Simulation summary

Formula & System & Theory & Remark & Result \\
\hline
reaction CF3C(O)2CHC(CF3)O* → hfac* + O* on Ru(0001) & hfac: hexafluoroacetylacetonate & r2SCAN+rVV10//rev-vdW-DF2 & not checked against measurements & reaction energy relative to isolated adsorbed species, without coadsorbate interactions -1.33 eV \\
Cu2O(100) with 5.6 bridging OH per nm² (a model of copper's native oxide) & reaction HfCl4 → HfCl3* + Cl* at a full inhibitor layer of butanethiol (bound by BuSH + OH* → C4H9S* + H2O; 5.6 per nm²), less one molecule per cell,, 1.43 nm² cell & rev-vdW-DF2//r2SCAN+rVV10 & not checked against measurements; a product has no bond to the surface, and might desorb; a surface atom is drawn up, over an unknown barrier & final-state energy with products adsorbed, relative to reactants at infinite separation -1.01 eV \\
amorphous HfO2 with 6.7 OH/nm² & reaction [C4H10O3P]* + Ru(tmm)(CO)3 → [C4H10O3P]Ru(tmm)(CO)2* + CO (Ru(tmm)(CO)3 = tricarbonyl(trimethylenemethane)ruthenium) at a full inhibitor layer of butylphosphonic acid (bound by BuPO3H2 + OH* → PC4H10O3* + H2O; 3.3 per nm²), less one molecule per cell,, 1.19 nm² cell & optB88-vdW//r2SCAN+rVV10 & not checked against measurements; one patch of a glass that a learned potential made & final-state energy with products adsorbed, relative to reactants at infinite separation 0.41 eV \\
bare (110) face of molybdenum & reaction MoCl5 → MoCl4* + Cl* at a full inhibitor layer of pentanenitrile (bound by BuCN → C5H8N* + ½ H2; 2.6 per nm²), 1.54 nm² cell & r2SCAN+rVV10 & not checked against measurements; other bonds change too & final-state energy with products adsorbed, relative to reactants at infinite separation -2.46 eV \\
surface reaction CH3CHCH_ads → CH3CCH_ads + H_ads on single-crystal Ni(111) & - & RPBE//rev-vdW-DF2 & not checked against measurements & reaction energy relative to isolated adsorbed species, without coadsorbate interactions -0.46 eV \\
reaction AlH(CH3)2Cl* + Ti(CH3)Cl2* → Ti(CH3)2Cl2* + AlH(CH3)Cl* on the Al-terminated Al3Ti(110) surface & - & RPBE//rev-vdW-DF2 & this method puts whole depositions too far uphill & reaction energy relative to isolated adsorbed species, without coadsorbate interactions -0.37 eV \\
CH3N* → CH2N* + H* on the Si-terminated (10-11) surface of hexagonal MoSi2 & - & r2SCAN+rVV10//rev-vdW-DF2 & not checked against measurements & reaction energy relative to isolated adsorbed species, without coadsorbate interactions 0.13 eV \\
breakdown of Al(CH3)3Cl already adsorbed on Al/Ir-terminated IrAl(110) into Al(CH3)2Cl* and CH3* & - & RPBE//rev-vdW-DF2 & this method puts whole depositions too far uphill & reaction energy relative to isolated adsorbed species, without coadsorbate interactions -1.14 eV \\
amorphous SiO2 functionalized with Si-CH3 at 4.1 groups per nm² & etch step (*O)2Si(CH3)2 + HF(g) + H2O(g) → (*O)2SiF(CH3) + CH4(g) + H2O(g) (HF replacing CH3, with H2O as the proton's relay), at the Si that starts bonded to O at 1.64, O at 1.65, C at 1.84 and C at 1.85 Å, whose 1.85 Å bond breaks, 1.45 nm² cell & rev-vdW-DF2//r2SCAN+rVV10 & not checked against measurements; may include the release of crowding strain; one patch of a glass that a learned potential made; one site of one small amorphous model & net energy change from isolated reactants to isolated products -1.52 eV; E(adsorbed products) − E(separated reactants) -1.97 eV \\
clean, stepped (001) surface of silicon (2×1, SB steps, rebonded edge) & reaction SiH4(g) → SiH3* + H* (dissociative adsorption) at two neighbouring rebonded atoms at a step's foot (bare Si and bare Si), 4.73 nm² cell & RPBE//r2SCAN+rVV10 & not checked against measurements; a structure isn't fully relaxed; its electronic state is in doubt; the steps were kept buckled, though a level form with spins is lower in some methods & overall reaction energy, from the separated reactants to the product -1.80 eV \\
the reaction CHCHCCHC* + O* → CCHCCHC* + OH* on Rh(111) & - & optB88-vdW//rev-vdW-DF2 & not checked against measurements & reaction energy relative to isolated adsorbed species, without coadsorbate interactions 0.63 eV \\
dissociation of adsorbed SiHOC(CH3)(CHC(CH3)(O)) into adsorbed SiOC(CH3)(CHC(CH3)(O)) and an adsorbed H atom on the (211) surface of Ir & - & RPBE//rev-vdW-DF2 & not checked against measurements & reaction energy relative to isolated adsorbed species, without coadsorbate interactions -0.98 eV \\
native oxide of molybdenum, modeled as amorphous MoO3 with 4.1 OH per nm² & reaction O-H* + MoCl5 → O-MoCl4* + HCl at a full inhibitor layer of aniline (bound by aniline + OH* → C6H6N* + H2O; 2.7 per nm²), 1.46 nm² cell & HSE06-D3(BJ)//r2SCAN+rVV10 & not checked against measurements; a structure isn't fully relaxed; one patch of a glass that a learned potential made & final-state energy with products adsorbed, relative to reactants at infinite separation -0.95 eV \\
transfer of one hydrogen atom from adsorbed Mo(NH3)(OH) to the Mo/N-terminated β-Mo2N(001) surface to leave adsorbed MoO(NH3) & - & rev-vdW-DF2 & this method puts whole depositions too far uphill & reaction energy relative to isolated adsorbed species, without coadsorbate interactions -0.70 eV \\
the reaction HCN* → CH* + N* on Ni/Si-terminated NiSi(111) & - & rev-vdW-DF2 & not checked against measurements & reaction energy relative to isolated adsorbed species, without coadsorbate interactions 0.00 eV \\
transfer of one H atom from adsorbed cyclo[CH(SiH)CHCHCHCH] to the surface, giving cyclo[CH(Si)CHCHCHCH]*, on the silicon-terminated (111) facet of NiSi2 & - & rev-vdW-DF2 & not checked against measurements & reaction energy relative to isolated adsorbed species, without coadsorbate interactions 0.13 eV \\
the reaction CH3CHO* → CH3CO* + H* on Ru/Si-terminated CsCl-type RuSi(110) & - & rev-vdW-DF2 & not checked against measurements & reaction energy relative to isolated adsorbed species, without coadsorbate interactions -0.16 eV \\
surface reaction CH3CH2CH2C_ads → CH3CH2CHC_ads + H_ads on single-crystal Pt(111) & - & r2SCAN+rVV10//rev-vdW-DF2 & not checked against measurements & reaction energy relative to isolated adsorbed species, without coadsorbate interactions -0.03 eV \\
CH2OH* → CH2* + OH* on Al-terminated Al3Ta(110) & - & rev-vdW-DF2 & not checked against measurements & reaction energy relative to isolated adsorbed species, without coadsorbate interactions -1.38 eV \\
reaction AlI* + H* → Al* + HI* on Al/Ni-terminated NiAl(110) & - & RPBE//rev-vdW-DF2 & this method puts whole depositions too far uphill & reaction energy relative to isolated adsorbed species, without coadsorbate interactions 2.19 eV \\
the reaction Sc(C2H5)Br2* → Sc(C2H4)Br2* + H* on Al/Sc-terminated Al3Sc(111) & - & optB88-vdW//rev-vdW-DF2 & this method puts whole depositions too far uphill & reaction energy relative to isolated adsorbed species, without coadsorbate interactions 0.09 eV \\
the reaction RhCl(CO)2* + AlH2* → Rh(CO)2* + AlH2Cl* on Al/Rh-terminated RhAl(110) & - & rev-vdW-DF2 & this method puts whole depositions too far uphill & reaction energy relative to isolated adsorbed species, without coadsorbate interactions -1.30 eV \\
noncrystalline Al2O3 having OH at an areal density of 7.2 per nm², plus the surface species produced by O-H* + Ru(PhEt)(Et-chd) → O-Ru(PhEt)(Et-chd·H)* & reaction Ru(PhEt)(Et-chd·H)* + H2 → Ru(Et-chd·H)(H2)* + PhEt (with further changes of bonds), 1.11 nm² cell & rev-vdW-DF2//r2SCAN+rVV10 & not checked against measurements; one patch of a glass that a learned potential made; other bonds change too; the slab has a lower form & E(separated products) − E(separated reactants) 0.11 eV \\
amorphous Al2SiO5 & reaction Al-O + HF → Al-F + H-O of one molecule with one Al-O bond, at one 1.72 Å bond picked for a low transition state, with the attacked Al bonded to 4 O, and the leaving O to 1 Si and 1 Al at an angle of 121° to the bond & PBE0-D3(BJ) on r2SCAN+rVV10 geometries & the same calculation in r2SCAN+rVV10 missed its lab check on reaction energies; a learned potential made the glass; other bonds change too; the search is unsure in glasses with a metal; the attacked bond doesn't fully break & overall reaction energy from the free gas molecule and guest-free glass to the product (negative if downhill) -1.42 eV \\